| compound | case | functional | remark | effective coordination number averaged over Sc sites | average nearest-neighbor bond length of Sc [angstrom] | mean Sc Bader charge [e] | distance between the two closest Sc atoms [angstrom] | shortest Sc–vacancy distance d(Sc–V_O) [angstrom] | avg. bond-vector change (far from dopants) [angstrom] |
|---|---|---|---|---|---|---|---|---|---|
| m-HfO<sub>2</sub> (-111) slab in vacuum (P21/c, 6 cation layers) | bare slab, 2 Sc_Hf + 1 V_O per 44 Å² cell, Sc in the 2nd cation layer | r2SCAN+rVV10 | not checked against measurements | 5.8 | 2.095 | 2.09 | 3.14 | 2.20 | 0.00 |